## Cu2Al2TeSe3 (C2)
a thermal average over PBEsol's bands (fitted to HSE06's, with spin-orbit coupling) results
holes' conductivity mass on HSE06's bands: 0.762 mₑ

## Cd3Te2S (Imm2), carriers: holes
a thermal average over PBEsol's bands (fitted to HSE06's, with spin-orbit coupling) results
holes' conductivity mass on HSE06's bands: 0.412 mₑ